formula  space group  case  method  result
AlZnSiN3  P21  -  r²SCAN  shear modulus of elasticity 128 GPa; modulus of elasticity 320 GPa
NaLiLa6Co4Zn2B4  P4mm  no spin  r²SCAN+rVV10  ρ_calc 5.63 g/cm3; cohesive energy per atom 4.55 eV atom⁻¹; DOS at the Fermi level 0.694 per eV per atom
Cu2Ta2Hf2Ge2Si4SeS  P4mm  -  r²SCAN  surface energy weighted by Wulff facet area fractions 0.61 J/m²; Wulff area fraction of the main facet family 74 %; flatness of the equilibrium crystal habit 5.91; elongation of the equilibrium crystal habit 1; ECS sphericity 0.58; formation energy E_f of 5 nm NPs -0.520 eV atom⁻¹
ReW  P21/m  slab: large  r²SCAN  r²SCAN adsorption energy of H2O -0.78 eV; r²SCAN adsorption energy of NH3 -1.22 eV; r²SCAN relative adsorption energy ΔΔE_ads(H2O − NH3) 0.44 eV
CaZnC2O6  Pmna  -  PBE0  magnetic moment per atom 0.00 Bohr magnetons per atom
VBaO3Br  Pnma  -  r²SCAN  cell volume per atom 18.0 Å3/atom
ZnRb2Te2  P42/mcm  -  r²SCAN+rVV10  compression modulus 18 GPa
V2Bi24O41  P222  -  r²SCAN  cell volume per atom 16.2 Å3/atom
Sn3NiY  I4/mmm  (112) facet, treated as non-magnetic  r²SCAN  E_surf 0.81 J/m²
YCuO2  C2/m  -  r²SCAN+U  magnetic moment per atom 0.00 Bohr magnetons per atom
YTl3F6  P21/c  -  HSE06  computed smallest direct band-gap energy Eg,dir 5.19 eV
VAl23Te12S24  P1  -  r²SCAN  ρ_calc 3.18 g/cm3; E_hull (compound itself excluded from the hull) 19 meV per atom; cohesive energy per atom 4.11 eV atom⁻¹